Simulation summary

Formula & Space group & System & Theory & Result \\
\hline
Ca$_2$PdCuAl$_4$ & Amm2 & neutral Pd vacancy, 32-atom simulation cell & DFT (PBEsol) & near-Fermi-level density of states (DOS, window half-width ≈ 0.4 eV) 0.400 states/eV per atom \\
HfTi3C2N2 & Pmmm & O substituting for N (next to 2 Hf and 4 Ti), 12.5% O & DFT (PBEsol) & near-Fermi-level density of states (DOS, window half-width ≈ 0.4 eV) 0.283 states/eV per atom \\
MgLaRh$_4$ & F-43m & neutral Rh-on-La antisite, 24-atom simulation cell & HSEsol & near-Fermi-level density of states (DOS, window half-width ≈ 0.4 eV) 0.572 states/eV per atom \\
hexagonal HfB$_2$ & - & Rh substitutional on Hf, 1 of 8 replaced & r2SCAN+rVV10 & near-Fermi-level density of states (DOS, window half-width ≈ 0.4 eV) 0.197 states/eV per atom \\
Cs$_2$K$_2$NiO$_4$ & Cm & - & PBEsol+SOC & near-Fermi-level density of states (DOS, window half-width ≈ 0.4 eV) 0.640 states/eV per atom; highest spin moment of any atom 0.847 Bohr magnetons; maximum on-site orbital magnetic moment (absolute value) 0.133 Bohr magnetons \\
Sc$_4$ZrN$_4$ & I4/m & - & HSEsol+SOC & near-Fermi-level density of states (DOS, window half-width ≈ 0.4 eV) 0.278 states/eV per atom \\
Fe6Co4PdNi & P2/m & - & DFT (r2SCAN) & near-Fermi-level density of states (DOS, window half-width ≈ 0.4 eV) 0.672 states/eV per atom; degree of spin polarisation around E$_F$ -62.51 %; highest spin moment of any atom 3.106 Bohr magnetons \\
Sr$_2$Pt$_2$AlGa$_3$Si$_2$ & C2 & - & DFT (LDA) & near-Fermi-level density of states (DOS, window half-width ≈ 0.4 eV) 0.394 states/eV per atom \\
ZnV$_2$O$_4$ & P3m1 & neutral O vacancy (site 5 of 12), 42-atom simulation cell & WC & near-Fermi-level density of states (DOS, window half-width ≈ 0.4 eV) 0.586 states/eV per atom; degree of spin polarisation around E$_F$ 81.34 %; M$_{tot}$ per cell 23.79 Bohr magnetons; highest spin moment of any atom 1.883 Bohr magnetons \\
AgAl5 & P3m1 & neutral B interstitial, 48-atom cell & hybrid DFT (HSE06) & near-Fermi-level density of states (DOS, window half-width ≈ 0.4 eV) 0.315 states/eV per atom \\
ZrMnPt$_2$ & I4/mmm & Al substitutional on Pt, 1 of 16 replaced & DFT (r2SCAN) & near-Fermi-level density of states (DOS, window half-width ≈ 0.4 eV) 0.589 states/eV per atom; degree of spin polarisation around E$_F$ -34.36 %; M$_{tot}$ per cell 32.44 Bohr magnetons; highest spin moment of any atom 4.062 Bohr magnetons \\
Zr2S & P63/mmc & neutral Zr vacancy, 24-atom cell & DFT (PBEsol) & near-Fermi-level density of states (DOS, window half-width ≈ 0.4 eV) 0.750 states/eV per atom \\
BaRh2B2 & I4/mmm & - & LAK & near-Fermi-level density of states (DOS, window half-width ≈ 0.4 eV) 0.266 states/eV per atom \\
Ti$_5$Ge$_3$ & P6$_3$/mcm & - & vdW-DF-cx & near-Fermi-level density of states (DOS, window half-width ≈ 0.4 eV) 0.749 states/eV per atom \\
MgSn$_3$ & I4/mmm & - & HSEsol & near-Fermi-level density of states (DOS, window half-width ≈ 0.4 eV) 0.441 states/eV per atom \\
Ba2TaRuO6 & Fm-3m & In substituting for Ta, 1 in 4 & DFT (PBEsol) & near-Fermi-level density of states (DOS, window half-width ≈ 0.4 eV) 0.322 states/eV per atom; degree of spin polarisation around E$_F$ -59.77 %; M$_{tot}$ per cell 6 Bohr magnetons; highest spin moment of any atom 0.940 Bohr magnetons \\